Calculated properties

rev-vdW-DF2 run on alpha-cristobalite SiO2 (101) surface carrying 4.9 × 10¹⁴ single silanols/cm², band of the Si-O stretch of OH bonded to Si (mixed with the motion of the slab's own bonds; the lower in wavenumber of 2 such; one mode per cell) at the reacting site before the step O-HfCl3* + H2O2 → O-HfCl2(OOH)* + HCl (earlier: HfCl4 binds at O-H and loses Cl as HCl), 1.6 nm² cell finished: mean length of the bonds involved in the stretch = 1.647 angstrom